Sr$_{2}$MnTeO$_{6}$ (space group I4/m) by r²SCAN+U shifted to the HSE06 gap => ordinary refractive index at 589 nm 2.01, real part of the refractive index for E ∥ c at 589 nm 2.05
Rb2Co3F8 (space group C2/m) by r²SCAN+U shifted to the HSE06 gap => real part of the refractive index at 589 nm with the electric field 8° off the a axis 1.45, principal refractive index at 589 nm (axis nearly normal to the ab plane) 1.46, refractive index n$_{b}$ at 589 nm 1.47
Sn$_{3}$Se$_{2}$S$_{2}$ (space group C2/m) by r²SCAN+rVV10 shifted to the HSE06 gap => n (λ = 589 nm, E at 47° to c) 3.33, real part of the refractive index at 589 nm with the electric field 21° off the a axis 3.44, refractive index n$_{b}$ at 589 nm 3.48
CsTl$_{2}$AcCl$_{6}$ (space group R3) by r²SCAN shifted to the HSE06 gap + spin-orbit coupling => ordinary refractive index at 589 nm 1.84, real part of the refractive index for E ∥ c at 589 nm 1.81
GdGaF$_{6}$ (space group R$\bar{3}$) by r²SCAN shifted to the HSE06 gap => ordinary refractive index at 589 nm 1.43, real part of the refractive index for E ∥ c at 589 nm 1.44
AgCd$_{2}$InS$_{4}$ (space group I$\bar{4}$2m) by r²SCAN+rVV10 shifted to the HSE06 gap => ordinary refractive index at 589 nm 2.65, real part of the refractive index for E ∥ c at 589 nm 2.57
Cu$_{2}$F$_{5}$ (space group P$\bar{1}$) by r²SCAN shifted to the HSE06 gap => n (λ = 589 nm, E at 42° to c) 1.90, real part of the refractive index at 589 nm with the electric field 45° off the a axis 2.15, principal refractive index at 589 nm (33° from b) 2.38
MgCoCrS$_{4}$ (space group Imma) by r²SCAN shifted to the HSE06 gap => refractive index along the a axis at 589 nm 3.38, refractive index n$_{b}$ at 589 nm 3.20, real part of the refractive index for E ∥ c at 589 nm 3.27
KNpN2 (space group C2/m) by r²SCAN shifted to the HSE06 gap => n (λ = 589 nm, E at 31° to c) 2.03, refractive index n$_{b}$ at 589 nm 2.29, real part of the refractive index at 589 nm with the electric field 19° off the a axis 2.73
Rb$_{7}$Fe$_{2}$O$_{8}$ (space group P2$_{1}$/c) by r²SCAN+U shifted to the HSE06 gap => principal refractive index at 589 nm (axis nearly normal to the ab plane) 1.75, refractive index n$_{b}$ at 589 nm 1.97, real part of the refractive index at 589 nm with the electric field 4° off the a axis 1.98
YBi$_{3}$O$_{4}$Cl$_{4}$ (space group Pmm2) by r²SCAN shifted to the HSE06 gap + spin-orbit coupling => refractive index along the a axis at 589 nm 2.43, refractive index n$_{b}$ at 589 nm 2.44, real part of the refractive index for E ∥ c at 589 nm 2.26
Na3Pu2TiS6 (space group C2/m) by r²SCAN shifted to the HSE06 gap => refractive index n$_{b}$ at 589 nm 2.50, principal refractive index at 589 nm (axis nearly normal to the ab plane) 2.27, real part of the refractive index at 589 nm with the electric field 5° off the a axis 4.07